## V2ThEuO8 (I-4m2)
HSE06 results
theoretical least direct gap: 0.55 eV

## In2Ag2La2Ba (R-3m)
r2SCAN results
nearest neighbours (Ag–In): 2.90 Å
nearest neighbours (La–In): 3.23 Å
nearest neighbours (Ba–Ag): 3.77 Å

## Mn5VTi4 (P4/mmm)
r2SCAN results
unscreened plasma energy of free electrons: 4.33 eV
least unscreened plasma energy over polarisations: 3.29 eV
lowest plasmon: 9.84 eV
sunlight absorbed by an opaque piece: 44 %
daylight through a 10 nm film: 26 %
width of hyperbolic range: 0.00 eV

## IrAsTe4 (P2/m)
r²SCAN+rVV10 results
interband ε2 (3 eV): 17
interband ε2 (5 eV): 6.1

## sodium iron double molybdate (C2/c)
r²SCAN+U results
electron mass (along a): 2.0 m_e
electron mass (along b): 6.2 m_e

## Mn2ScCP (Cmcm)
r2SCAN results
reflectance (450 nm): 45 %
reflectance (550 nm): 47 %
reflectance (633 nm): 53 %
reflectance (650 nm): 53 %

## Al3LaSi2 (P6/mmm)
r2SCAN results
remark: metallic, and in good metals electrons carry most of the heat
bulk over shear modulus: 1.94
longitudinal sound speed: 5.99 km/s
transverse sound speed: 3.31 km/s
mean sound speed: 3.69 km/s
Debye temperature: 413 K
minimum lattice thermal conductivity: 0.99 W/(m K)

## WKCsS4 (P2_1/m)
r²SCAN+rVV10 results
volume: 30 Å³/atom

## Hf2Co17 (R-3m)
r2SCAN results
net moment: 1.5 μB/atom

## ZrPbSiO5 (C2/c)
r²SCAN shifted to the HSE06 gap + SOC results
refractive index at long wavelengths: 2.03
electronic permittivity: 4.12
refractive index at 589 nm: 2.08
birefringence at long wavelengths: 0.063
birefringence at 589 nm: 0.067
Abbe number: 28

## SnCo5Sc12 (Immm)
r2SCAN results
field gradient Vzz (Sn): 4.41 ×10²¹ V/m²
field gradient's asymmetry (Sn): 0.93

## Ni6In2C (Fm-3m)
r2SCAN results
nearest neighbours (Ni–C): 1.90 Å
nearest neighbours (Ni–In): 2.66 Å

## LuBaLiS3 (Cmcm)
r²SCAN shifted to the HSE06 gap results
onset of direct absorption at 1 per μm: 3.29 eV
theoretical onset above band gap: 0.59 eV
onset of direct absorption at 10 per μm: 4.45 eV
direct absorption at 589 nm: 0.00 per μm
efficiency of an ideal solar cell 0.5 μm thick by direct absorption: 2.0 %

## Li2GeO3 (Cmc21)
r2SCAN results
mean Bader basin volume (Li): 3.0 Å³
mean Bader basin volume (Ge): 7.9 Å³
mean Bader basin volume (O): 16.4 Å³

## Hf4NiPd (P4/mcc)
r2SCAN results
unscreened plasma energy of free electrons: 1.88 eV
least unscreened plasma energy over polarisations: 1.61 eV
lowest plasmon: 15.93 eV
plasmonic quality −ε1/ε2 at 633 nm: 0.38
sunlight absorbed by an opaque piece: 36 %
daylight through a 10 nm film: 26 %

## FeVP2O8F2 (P-1)
r²SCAN+U shifted to the HSE06 gap results
theoretical onset above band gap: 0.06 eV
onset of direct absorption at 10 per μm: 2.71 eV
direct absorption at 589 nm: 0.00 per μm
efficiency of an ideal solar cell 0.5 μm thick by direct absorption: 10.5 %

## Zr2Mg (R-3m)
r2SCAN results
wavelength (dip in reflectance): 560 nm
reflectance (dip in reflectance): 57 %

## Ga5Mg7 (C2/m)
r2SCAN results
states at the Fermi level per eV per atom of its element (Ga 4s): 0.11
states at the Fermi level per eV per atom of its element (Ga 4p): 0.41

## Ba5Si3F (I4/mcm)
r2SCAN results
volume: 33 Å³/atom

## Y2ZnGa (P4/mmm)
r2SCAN results
energy of formation: -0.5 eV/atom

## BiInY (I4/mmm)
r²SCAN+rVV10 results
permittivity at 633 nm (ε1): -6.1
permittivity at 633 nm (ε2): 22

## Ru4FeSr10O20 (I4/m)
r²SCAN+U results
energy of formation: -2.5 eV/atom

## AlInNi2 (P4/mmm)
r2SCAN results
bulk modulus: 152 GPa

## Al6Ag6Mg (P6/mmm)
r2SCAN results
states at the Fermi level: 0.21 per eV per atom

## Zn8Nb3Zr (P3m1)
r2SCAN results
log moment slope with log volume: 1.15
hydrostatic bulk modulus: 141 GPa

## TiTaN2 (P4/mmm)
r2SCAN results
reflectance (450 nm): 76 %
reflectance (550 nm): 87 %
reflectance (633 nm): 92 %
reflectance (650 nm): 92 %

## Ba2RhPtBi4 (Amm2)
r²SCAN+rVV10 results
unscreened plasma energy of free electrons: 3.15 eV
least unscreened plasma energy over polarisations: 2.04 eV
lowest plasmon: 11.40 eV
plasmonic quality −ε1/ε2 at 633 nm: 0.07
sunlight absorbed by an opaque piece: 47 %
daylight through a 10 nm film: 34 %

## ReLi3H8 (Cm)
r²SCAN shifted to the HSE06 gap results
onset of direct absorption at 1 per μm: 4.31 eV
theoretical onset above band gap: 0.90 eV
onset of direct absorption at 10 per μm: 5.45 eV
direct absorption at 589 nm: 0.00 per μm
efficiency of an ideal solar cell 0.5 μm thick by direct absorption: 0.2 %

## La2NiGaO6 (C2/m)
r²SCAN+U results
nearest neighbours (Ni–O): 1.90 Å
nearest neighbours (Ga–O): 1.92 Å
nearest neighbours (La–O): 2.39 Å

## In3HfMg2 (Cmmm)
r2SCAN results
absorption of a small sphere in water (400 to 700 nm): 9.7 μm²/μm³
absorption of a small sphere in water (700 to 1350 nm): 3.4 μm²/μm³

## Cs2Ce2SnSe6 (C2/m)
r²SCAN+rVV10 results
electrons per atom (filled shells, Cs 5p): 6.0
band centre from the valence band top (filled shells, Cs 5p): -8.57 eV
electrons per atom (filled shells, Ce 5d): 2.1
electrons per atom (filled shells, Ce 4f): 1.0
band centre from the valence band top (filled shells, Ce 4f): -1.11 eV
electrons per atom (filled shells, Sn 5s): 1.9

## calcium ferrate(IV) (P2_1/c)
r²SCAN+U results
states at the Fermi level: 0.059 per eV per atom